Ca2Rh4AlSi3 [C222], In substituting for Si (4-fold site), 1 in 9 | optB88-vdW (remark: doubtful: it includes the strain energy of another functional's geometry) | substitutional energy: 0.7 eV
CoHfGe2 [P4/nmm] | PBEsol | C33: 200.9 GPa | C44: 103.2 GPa | VRH Poisson's ratio: 0.256 | polycrystalline longitudinal elastic wave velocity vl: 4.985 km s⁻¹ | transverse acoustic velocity vT in polycrystalline form: 2.854 km s⁻¹ | Debye temperature from elastic constants: 380.2 K
TiV2O5(010) slab [Cmcm], 9.6 Å film | HSE12 | calculated Eg: 2.8 eV
Sn7In2(10-10) slab [P-31m], 4.9 Å film | HSE06 (remark: doubtful: it includes the strain energy of another functional's geometry) | surface energy: 0.4 J/m2
NbTi3Zr3N7 [R3m] | MACE-MPA-0 (machine-learned potential) | incompressibility: 264 GPa
Cd2HgS3 [P3m1], (11-20) surface, 4.1 Å film | PET-OMAD-S (machine-learned potential) | surface energy: 0.3 J/m2
zinc metagermanate [Pnma], point defect P_O (4-fold site), 1 in 24 | LDA | total spin moment per cell: 1 μ_B | maximum site-projected spin moment: 0.606 μ_B
GaCo3Hf3 [Cmcm], neutral point defect Va_Hf (6-fold site), 42-atom cell | r2SCAN | mean radial shift ⟨Δr⟩ of the defect's first neighbours (negative if inward): 0.043 Å | largest atomic shift in the host crystal: 0.116 Å
Al2Rh6B(111) slab [Fm-3m], 13.5 Å film | r2SCAN | surface energy: 2.0 J/m2
YbFe2Ge2 [I4/mmm] | PBEsol | atomic volume: 15 A^3/atom
ditantalum silicide [I4/mcm], point defect Pb_Si, 1 in 8 | optB88-vdW | mean density of states in a window of roughly ±0.4 eV centred on EF: 0.617 states/eV per atom
Ruddlesden–Popper Sr3Ti2O7 [I4/mmm], H substituting for O (site 2 of 3), 1 in 14 | r2SCAN | substitutional energy: 4.9 eV